[r2SCAN] Ba3LaAg4 [Pm, #6]: Fermi-level DOS projected onto Ba 5d orbitals (per eV per Ba atom) = 0.97, Fermi-level DOS projected onto La 5d orbitals (per eV per La atom) = 2.07, Fermi-level DOS projected onto La 4f orbitals (per eV per La atom) = 0.10, Fermi-level DOS projected onto Ag 4d orbitals (per eV per Ag atom) = 0.033
[r2SCAN] Pd2CuAu [P4/mmm]: Im ε_inter at ħω = 0.5 eV = 45, Im ε_inter at ħω = 0.75 eV = 34, Im ε_inter at ħω = 1 eV = 28, Im ε_inter at ħω = 1.25 eV = 25, Im ε_inter at ħω = 1.5 eV = 21, Im ε_inter at ħω = 2 eV = 16
[r2SCAN+U] BaFe2Nb2O9 [Fmm2]: mean Bader basin volume V_Bader of Ba = 19.6 Å3, mean Bader basin volume V_Bader of Fe = 9.5 Å3, mean Bader basin volume V_Bader of Nb = 9.0 Å3, mean Bader basin volume V_Bader of O = 15.2 Å3
[r2SCAN] MnNi5Si [P4/mmm, #123]: Ni–Si nearest-neighbor distance = 2.26 Å, Mn–Ni nearest-neighbor distance = 2.52 Å, Ni–Ni nearest-neighbor distance = 2.52 Å
[r2SCAN] Nb2Rh6B [Fm-3m, #225]: main component Vzz of the EFG tensor at Nb = 0.00 ×10²¹ V/m², main component Vzz of the EFG tensor at Rh = -2.17 ×10²¹ V/m², EFG asymmetry parameter η at the Rh site = 0.00, main component Vzz of the EFG tensor at B = 0.00 ×10²¹ V/m²
[r2SCAN] SrSc2Ni3 [P4/mmm, #123]: Sc–Ni nearest-neighbor distance = 2.63 Å, Sr–Ni nearest-neighbor distance = 3.22 Å
[HSE06] FeTeS [Pmn21, #31]: calculated Eg = 1.12 eV
[r2SCAN] BaYbSi4N7 [P63mc, #186]: conduction-band density-of-states effective mass = 5.6 m_e, 300 K effective density of conduction-band states NC = 3.3e+20 per cm³, splitting between the lowest CB and the next like-spin CB = 0.00 eV, energy offset to the CBM of the other spin channel = 3.12 eV, mh = 2.1 m_e, DOS effective mass m*_DOS (holes) = 4.4 m_e
[r2SCAN] Mn4RhPd3 [Pmmm, #47]: maximum spin moment within an atomic sphere = 4.12 μ_B
[r2SCAN] CaTaBO5 [C2/c, #15]: Eg (r2SCAN, no SOC) = 3.82 eV
[r2SCAN] CeBiNpN2 [I4mm]: main component Vzz of the EFG tensor at Bi = -63.2 ×10²¹ V/m², EFG asymmetry parameter η at the Bi site = 0.00, absolute value of eQV_zz/h at the bismuth nucleus = 644 MHz, highest-frequency Bi NQR line = 107 MHz
[r2SCAN] Ti3CoZn [P21/m, #11]: density of states at the Fermi energy = 0.63 per eV per atom
[r2SCAN] Ba4Zn3Ge5 [P-6m2, #187]: average volume per atom = 27.8 Å3/atom
[r2SCAN] ordered Ba0.25Sr0.75Mg [P4/mmm, #123]: unscreened intraband plasma energy = 3.84 eV, smallest principal Drude plasma energy ħω_p = 3.39 eV, lowest plasmon energy = 7.98 eV, Q_LSP (−ε′/ε″) at 633 nm = 0.28, solar absorptance at zero transmittance = 36 %, fraction of daylight transmitted by a 10-nm-thick film = 36 %
[r2SCAN+U+rVV10] TlBaFe2Cl8 [C2/m, #12]: magnetic moment = 0.75 μ_B/atom
[r2SCAN] Zr3Co8Cu [R3m, #160]: formation energy per atom = -0.17 eV per atom
[r2SCAN] PtCuZn2 [I4/mmm, #139]: shear modulus G = 46.6 GPa, elastic modulus = 128 GPa, transverse contraction ratio = 0.37, ρ_calc = 12.1 g/cc, B = 164 GPa, universal elastic anisotropy index = 1.7
[r2SCAN] Na2Np2HfS6 [C2/m, #12]: magnetization = 0.34 T
[r2SCAN] Ti5Rh4Zn [P4/mmm]: wavelength at the reflectance minimum = 520 nm, dip reflectivity R_dip = 41 %
[r2SCAN] SrPd(PO4)2 [C2/c]: hole effective mass along the b axis = 2.1 m_e, hole effective mass along c = 4.2 m_e
[r2SCAN+rVV10] K3Ca2USe6 [C2/m, #12]: magnetic moment = 0.00 μ_B/atom
[r2SCAN+rVV10] ordered PbBr1.5Cl0.5 [C2/m, #12]: electron effective mass along an axis tilted 11 degrees from [10−1] = 0.60 m_e, electron effective mass along [010] = 0.62 m_e, electron effective mass along an axis tilted 13 degrees from [101] = 1.6 m_e
[r2SCAN] Y5ZnSe4 [I4/m, #87]: average volume per atom = 24.3 Å3/atom
[r2SCAN] SnTc(PO4)2 [C2/m, #12]: average volume per atom = 13.0 Å3/atom